Calculations on Sc4InSeS2 [P2/m] with r²SCAN yield a calculated band gap of 0.00 eV. Calculations on a (001)-oriented surface of CrRu3 [Pmmn] (13.8 Å thick layer) with r²SCAN yield a mean distance to the nearest neighbour of 2.553 Å, a distance between the film's outermost nuclei of 12.15 Å and a shortest distance between two atoms of 2.514 Å. Calculations on Nb3B4 [Immm] with MS0 yield a calculated band gap of 0.00 eV. In experiments on Nb3B4 (Immm), the band gap is 0 eV (metallic, no gap). With r2SCAN+SOC, we obtain for neutral interstitial Al in LaIr2Al3 [Cmcm] (24-atom cell, μ_i = μ_i(pure element)) (remark: doubtful: it includes the strain energy of another functional's geometry) a formation energy of 2.08 eV. Calculations on a neutral Ga vacancy (site 2 of 4) in Y2AgGa9 [P4/mmm] (24-atom cell, from the pure elements) with LDA (remark: doubtful: it includes the strain energy of another functional's geometry) yield a formation energy of 1.23 eV. With BLYP, we obtain for the (010) surface of η-AuSn4 [Ccce] (17.6 Å film) (remark: doubtful: it includes the strain energy of another functional's geometry) a surface energy of 0.30 J/m². Calculations on YbRu2Ge2 [I4/mmm] with r2SCAN-L yield a density of states within about 0.2 eV of the Fermi level of 0.436 states/eV per atom. With HISS, we obtain for the (110) surface of half-Heusler MgPdSb [F-43m] (15.5 Å film) a calculated band gap of 0.00 eV. With HSE06@PBE, we obtain for a sheet of WMoO6 [Pm] (1 layer) a calculated smallest direct gap of 3.849 eV. With HSE06, we obtain for a (001)-oriented surface of ScPtIn2 [Cmcm] (15.1 Å thick layer) a calculated band gap of 0.00 eV. Calculations on a La substitutional on U in UReB3 [P63/mmc] (site fraction 1/6) with TM yield a density of states within about 0.4 eV of the Fermi level of 0.519 states/eV per atom. With PET-MAD-S 1.6 (machine-learned potential), we obtain for Hf6IrPt [Pm-3] an energy of mixing from Hf3Pt and Hf3Ir in the Pm-3n structure of -1.054 meV/atom.